Computed values

4H-CSi, Al_{Si}-Ge_{Si} associate, hexagonal–hexagonal Si site pair, spin magnetic moment per defect of 1 μB at charge 0 and 0 μB at charge -1; HISS (remark: the pair isn't bound at some charges; from an extrapolated curve; such values missed their lab check); energy released on relaxing charge state 0 from the equilibrium geometry of charge state -1 to its own: 0.30 eV; Huang-Rhys parameter for charge state 0, from the relaxed geometry of charge state -1: 4.5
beta-N4Si3 (P63/m, No. 176), Hf_{Si}-Va_{N} associate, charge -1, on the N site with 3 Si at 1.73 Å, atom: N with 2 Si at 1.68 to 1.69 Å and 1 Hf at 2.05 Å, 2.1 Å from the defect; r2SCAN ΔSCF (remark: such values missed their lab check); ΔEB(N 1s) relative to the same site in the perfect lattice: -1.51 eV; ΔEB(N 1s) relative to the perfect-crystal N site average: -1.41 eV; initial-state N 1s binding-energy shift with respect to the corresponding site in the pristine crystal: -1.28 eV; screening contribution to the N 1s binding-energy shift with respect to the corresponding site in the pristine crystal: -0.23 eV
hydroxylated hexagonal La2O3(0001) (10.0 OH/nm²), Cl atom (in Cl5Si2; bonded to Si; accepting an H bond from O; one of 4 alike) of the adsorbed product of the step O-H* + Si2Cl6 → O-Si(SiCl3)Cl2* + HCl (SiCl3 = trichlorosilyl), adsorption density 0.83 nm⁻²; HSE06 ΔSCF on r2SCAN+rVV10 geometries (remark: not checked against measurements; one of several forms of this termination; the surface is metastable, as it has a lower form; the product may have lower forms; a little less sure, as it converged slowly); Cl 2p3/2 binding energy shift relative to Cl bonded to Si in gas-phase Si2Cl6: -3.36 eV
corundum (Al2O3), Cd_{Al}, charge 0, spin 1/2, about C1 symmetry, nucleus: Al with 6 O at 1.84 to 1.97 Å, 1.89 Å from the atom with the most spin; DD-PBE0 on HSE06 geometries; ²⁷Al quadrupolar coupling constant: -2.88 MHz; N↑ − N↓ in the atom's Voronoi cell: -0.004 electrons
short-circuited TiN(111)/Al0.67Sc0.33N(0001)/TiN(111) capacitor with a wurtzite film and Ti-terminated electrodes, 8 cation planes thick, ordered alloy with zigzag chains of the rarer cation, rock-salt TiN strained to fit the film, abrupt single-domain model, polarized from bottom to top, with one N vacancy in the layer of cation plane 7 from the bottom, one per 55 Å², neutral cell, planes counted from the interface that the polarization points away from; r2SCAN+rVV10 (remark: not checked against measurements; the electrode is strained by up to 5.6%); layer-averaged cation Bader charge (cation layer 7): 1.98 e; layer-averaged cation Bader charge (cation layer 8): 1.67 e
BaF2 surface with (111) orientation, reaction Ba* + 2 F* + CH3OH(g) → Ba vacancy + BaF(OCH3)(g) + HF(g) at a top Ba atom (originally bonded to 7 F), surface area of 1.48 nm² per cell; HSE06-D3(BJ)//r2SCAN+rVV10 (remark: r2SCAN+rVV10 missed its lab check on which materials etch); overall energy of reaction per atom etched: 6.59 eV
amorphous Hf2Si2O5N2 network, reaction Hf-N + HCl → Hf-Cl + H-N of one molecule with one Hf-N bond, one representative site, d(Hf–N) = 2.41 Å, attacked Hf bound to 5 O + 3 N, leaving N to 2 Si + 2 Hf, ∠Hf–N–X = 90°, 97°, 129°; PBE0-D3(BJ) on r2SCAN+rVV10 geometries (remark: a learned potential made the glass); computed Eg(Γ) before the molecule arrives: 5.32 eV
second intermediate in the aqueous cleavage of the Si-O bond of Si(OH)2F-OSi(OH)3 (a cluster model of SiO2) by acid hydrolysis with H3O⁺, 1 further explicit water, etchant at 1 mol/L, associative path; at this point: adduct; ωB97M-V/SMD//B3LYP-D4; Wiberg bond index of the Si–O bond to the leaving group: 0.36; IAO net charge q(Si) of the central atom: 1.97 e; IAO-derived partial atomic charge on the O being displaced: -0.82 e
initially bare TiN(100), then modified (N replaced by 2 O: 11.2 per nm²), recoil ejection of O from the surface, kick along the outward normal to the O atom, which has 2 O-Ti bonds to the surface and lies 0.08 Å below the highest atom, 0.71 nm² cell at 0 K, one trajectory after a recoil of 11.31 eV; r2SCAN molecular dynamics; ΔE_pot(t = 56.5 fs): 9.34 eV; ΔE_pot(t = 72.25 fs): 9.59 eV
breakdown of CH3CH already adsorbed on Co/Si-terminated CoSi2(110) into CH3* and CH*; RPBE//rev-vdW-DF2; ETS − EIS, with the adsorbed reactant as initial state: 1.99 eV
protonolysis reaction GaF3(g) + H2O2(g) → Ga(OOH)F2(g) + HF(g); ωB97X-D3(BJ); ΔS of reaction at 1 bar and 298 K: -7.8 J/(mol K); ZPE contribution to the enthalpy of reaction: -5.3 kJ mol⁻¹
amorphous form of In2O3, O atom (bonded to 3 In at 2.05 to 2.17 Å), quenched sample no. 5, free of defects; r2SCAN with semicore states (remark: such values missed their lab check; a learned potential made the glass); ¹⁷O quadrupolar coupling constant C_Q: 5.32 MHz
CH3 adsorbed on Al-terminated Al3Ti(110) precovered with 17.1 Al per nm², 1.4 nm² cell; rev-vdW-DF2 (remark: this method missed its lab check on clean surfaces); adsorption energy E_ads (negative = bound): -1.99 eV; adsorption energy penalty vs. the clean surface (positive = weaker binding): -0.06 eV
monoclinic HfO2 (P21/c), Sr on Hf's site next to Ta on Hf's site, charge -2, spin 1/2, about C1 symmetry, nucleus: Hf with 7 O at 2.05 to 2.23 Å, 3.4 Å from the atom with the most spin; HSE06 (remark: hardly checked against measurements for such a metal; the isotropic part lacks core polarization); Hf-177 isotropic HFCC: 18.9 MHz; dipolar ¹⁷⁷Hf hyperfine coupling constant T (A∥ = a_iso + 2T): -0.33 MHz
amorphous In-Ga-Zn oxide (In:Ga:Zn = 2:1:3), O atom (bonded to 1 In, 1 Ga and 2 Zn at 1.91 to 2.17 Å), defect-free, quenched sample 3; r2SCAN with semicore states (remark: such values missed their lab check; a learned potential made the glass; the sign means little, as η is near 1); ¹⁷O quadrupolar coupling constant C_Q: -2.54 MHz
aqueous-phase hydrolysis of the Si-C linkage by H3O⁺ in the Si(OH)3-CH3 cluster representing a low-κ organosilicate dielectric, 1 further explicit water, etchant at 1 mol/L, an alternative to the lowest path found, direct path with no adduct; LC-ωPBE-D3(BJ)/SMD//B3LYP-D4 (remark: this method missed its lab check; with so few waters the barrier may be far off); Δ‡G at 25 °C (greatest increase from the reactants or any preceding local minimum): 167.6 kJ mol⁻¹